| compound | symmetry | system | theory | remark | electron affinity [eV] | lab value |
|---|---|---|---|---|---|---|
| Cs2HgO2 | I4/mmm | (1 1 0) surface plane, t_film = 6.4 Å | HSE06@PBE | - | 1.19 | - |
| GaTe | - | freestanding sheet | DFT (LDA) | - | 4.03 | - |
| AlGaN2 | P3m1 | (11-20) surface plane, t_film = 4.7 Å | DFT-PBEsol | - | 3.90 | - |
| In3Ga3Se2STe3 | - | sheet | PBEsol+D3(BJ) | doubtful | 4.50 | - |
| AlGa2As3 | P3m1 | (11-20) surface, 8.0 Å film | DFT (LDA) | - | 4.10 | - |
| Cs2S3 | Cmc21 | (1 0 0) surface plane, t_film = 11.7 Å | vdW-DF-C09 | - | 2.35 | - |
| Al2GaSb3 | Imm2 | (0 1 0) surface plane, t_film = 19.6 Å | DFT (LDA) | - | 4.12 | - |
| 3C-CSi | F-43m | (1 1 0) surface plane, 6.2 Å slab, dangling bonds saturated with H | DFT-PBE | - | 2.67 | - |
| InNaTe2 | I4/mcm | (1 0 1) surface plane, t_film = 8.1 Å | PBE0@PBE | - | 3.32 | - |
| HfO4Zr | Pmmn | (0 1 0) surface plane, t_film = 5.4 Å | LAK | - | 2.03 | - |
| theta-Al2O3 | C2/m | (0 0 1) surface plane, t_film = 16.3 Å | DFT (LDA) | - | 3.91 | Al2O3 (amorphous): electron affinity 3 eV |
| monoclinic HfO2 | P21/c | (010) surface, 5.2 Å film | DFT-PBEsol | - | 1.90 | HfO2 (phase not stated): electron affinity 2.5 eV |